DFT results

Zr(NMe2)4 adsorbed on Ge(100)-(2×1), with one H on each dimer atom (molecularly adsorbed at 0.78 per nm²) was studied in r2SCAN+rVV10 (remark: not checked against measurements), where its adsorption energy, negative when adsorption is favourable equals -0.71 eV.

Within rev-vdW-DF2//r2SCAN+rVV10, 1-methoxy-2-methyl-2-propanol adsorbed on hydroxylated α-Al2O3(0001), with 15.3 bridging OH per nm² (molecularly adsorbed at 0.73 per nm²) (remark: not checked against measurements) is found to have an adsorption energy, negative when adsorption is favourable of -0.96 eV.

Within r2SCAN+rVV10, an unsupported (111) nanosheet comprising 5 cationic layers of m-ZrO$_2$ (P21/c) (4 O adsorbed as peroxide per 49 Å² cell on each surface) (remark: not checked against measurements) is found to have an effective co-ordination number of cation layer 1, counting inwards from each face and averaging the two of 7.0, an effective co-ordination number of cation layer 2, counting inwards from each face and averaging the two of 6.6 and an effective co-ordination number of cation layer 3, counting inwards from each face and averaging the two of 6.7.

Within LAK + Boltzmann transport with a constant mean free path, Ga (Cmce) (r2SCAN structure, axes a < c < b) (remark: the same calculation in r2SCAN missed its lab check; so anisotropic that a polycrystal's value can lie far from the mean) is found to have an apparent charge-carrier density from the modulus of the mean Hall constant at 295 K of 4.01 ×10²² cm⁻³ and a Hall-effect mobility at 295 K per nm of carrier mean free path of 0.716 cm2/V·s.